Computed values

beta-gallium oxide (#12), defect pair of a vacancy on the oxygen sublattice and calcium on the gallium site, mean bond lengths 1.91 Å to the 3 Ga neighbours of the O site and 2.00 Å to the 6 O neighbours of the Ga site, net magnetization 0 μB at charge +1 and 1 μB at charge 0 / hybrid DFT (HSE06) (remark: one charge is never the lowest (negative U); such energies were too low in their lab check) / vertical electron photoionization energy of the defect in charge state 0 2.76 eV
monoclinic hafnium oxide (#14), defect pair of tantalum on the hafnium site and barium on the hafnium site, net magnetization 1 μB (q = +2), 0 μB (q = +1) / DD-r2SCAN (remark: the host also self-traps holes; such values missed their lab check) / Franck-Condon photoionization energy for hole release from charge +2 2.55 eV
sapphire (alumina), defect pair of a hydrogen interstitial defect and gallium on the aluminum site, total spin moment of 0 μB in the +1 charge state and 1 μB in the 0 charge state, with a metastable structure in the +1 charge state / hybrid DFT (HSE06) (remark: one charge is never the lowest (negative U); such energies were too low in their lab check) / vertical electron photoionization energy of the defect in charge state 0 6.47 eV / vertical luminescence energy for valence-band hole capture, initial defect charge 0 1.64 eV
4H-silicon carbide, defect pair of a hydrogen interstitial defect and chlorine on the carbon site, cubic-like C lattice site (k), N↑ − N↓ = 1 at charge +1 and 0 at charge 0 (moments in μB), local-minimum but not lowest-energy structure at charge 0 / DFT (r2SCAN) (remark: depends on the cell's size; such energies were too low in their lab check) / vertical electron photoionization energy of the defect in charge state 0 0.76 eV / vertical luminescence energy for valence-band hole capture, initial defect charge 0 1.85 eV / Franck-Condon photoionization energy for hole release from charge +1 2.56 eV